[transition-state theory on PBEsol with r2SCAN+rVV10's prefactor] lone Sb ad-atom on Rh(100) (remark: the same calculation in r2SCAN+rVV10 missed its lab check on barriers; the prefactor is assumed, and may be tenfold off): rate per path of exchange with a surface atom (25 °C) = 1.1e-17 s⁻¹, rate per path of exchange with a surface atom (100 °C) = 8.8e-12 s⁻¹, rate per path of exchange with a surface atom (250 °C) = 4.8e-05 s⁻¹, rate per path of exchange with a surface atom (400 °C) = 0.26 s⁻¹
[LC-ωPBE-D3(BJ)/SMD//B3LYP-D4 with no outer waters] binding of the C5H7O2⁻ anion to [VO(H2O)5]²⁺ yielding [VO(C5H7O2)(H2O)3]⁺ + 2 H2O in water, ligand, in any protonation state: acetylacetonate (remark: the same calculation in ωB97M-V/SMD missed its lab check; the method's mean absolute error on like measurements is 10.4 log units): log10 of the binding constant at 25 °C = 23.5
[r2SCAN ΔSCF on r2SCAN+rVV10 geometries] bare, distorted (100) surface of cubic TaN, surface Ta atom (bonded to 5 N, and to Si of the adsorbate; 0.6 Å below the adsorbate-free surface's top heavy atom) beside intact adsorbed Si2Cl6, 0.65 nm⁻² coverage (remark: its lab check passed, but had no case like this; the thin slab distorts; the surface is metastable, as it has a lower form; partly dissociated, with a bond stretched by over 18%; the slab is probably too thin, so it may be 0.4 eV off; its calibration, in a metal, may not carry over): core-level Ta 4f7/2 binding energy (from the Fermi level, calibrated to one measured line) = 23.80 eV
[hybrid DFT (HSE06)] c-BN, Co substituting for B, charge -1, spin 3/2, about Td symmetry, nucleus: Co with 4 N at 1.82 Å, part of the defect and with the most spin (remark: transition-metal guests' couplings missed their lab check; the orbital term is left out, and may be large): principal ⁵⁹Co hyperfine value (smallest in size) = -94.6 MHz, principal ⁵⁹Co hyperfine value (middle in size) = -94.6 MHz, principal ⁵⁹Co hyperfine value (largest in size) = -94.6 MHz, core-polarization part of the isotropic ⁵⁹Co hyperfine coupling = -186 MHz
[CCSD(T)//ωB97X-D3(BJ)] gas-phase dissociative ionization e⁻ + Co(allyl)(CO)2 → Co(allyl)(CO) + CO⁺ + 2 e⁻ (remark: not checked against measurements; some of this molecule's thresholds have a large triples correction): thermochemical threshold energy at 0 K = 16.17 eV
[ωB97M-V/SMD//B3LYP-D4 with no outer waters] aqueous conversion of [Mg(C2H5O7P2)(H2O)4]⁻ (octahedral, singlet, ligand bound by 2 phosphoryl O, protonated at alcohol O and phosphoryl O) to [Mg(C2H5O7P2)(H2O)3]⁻ (square pyramidal, singlet, ligand bound by 2 phosphoryl O, protonated at alcohol O and phosphoryl O), balanced by liquid water; ligand, in any protonation state: 1-hydroxyethane-1,1-diphosphonate (remark: not checked against measurements): standard Gibbs energy change at 25 °C = 18.1 kJ/mol
[one-shot HSE06 on r2SCAN+rVV10 orbitals and geometries] unsupported ultrathin film of rutile-phase GeO2 (P42/mnm) consisting of 6 cation planes parallel to (101), uncapped, lattice free to relax in plane, pre-relaxation areas (remark: not checked against measurements): surface energy (mean of both faces) = 1.65 J/m2, energy relative to the bulk rutile (P42/mnm) phase = 396.9 meV per cation
[r2SCAN with a full core hole] amorphous In-Zn-O with In:Zn = 2:1, O atom (neighbours Zn at 1.88 Å (which has 5 O), Zn at 1.90 Å (4 O), In at 2.05 Å (5 O)), quenched sample no. 8, free of defects, convolved with a 1 eV broadening function, energies calibrated on the observed peak of ZnO (remark: such values missed their lab check; a learned potential made the glass): peak energy of the O K-edge absorption (5th of 5 peaks) = 546.4 eV
[RPBE-D3//r2SCAN+rVV10] Pt(MeCp)Me3 adsorbed on hydroxylated monoclinic HfO2(001), with 7.6 bridging OH per nm², intact molecule, surface coverage 0.95 nm^-2 (remark: not checked against measurements): adsorption energy (negative if bound) = -0.85 eV
[rev-vdW-DF2] bilayer of PtSSe (Se-Pt-S from the bottom) on H-MoTe2 in AbA CbA stacking, registry given bottom first, anions in caps, strained to a shared lattice constant a (remark: not checked against measurements): calculated band gap = 0.98 eV
[RPBE//rev-vdW-DF2] the reaction N2O* → NO* + N* on Mo(110) precovered with 1.7 PhEt per nm², 1.75 nm² cell, PhEt: ethylbenzene (remark: the search may have missed a lower arrangement of the layer; the clean surface's cell may differ in width; the clean surface's value is doubtful): energy of the transition state less that on the clean surface, both relative to the gas = 0.06 eV
[RPBE] single Hf adatom on clean TaC(100) (remark: the same calculation in r2SCAN+rVV10 missed its lab check on metal adatoms): adsorption energy from the free atom (negative if bound) = -3.905 eV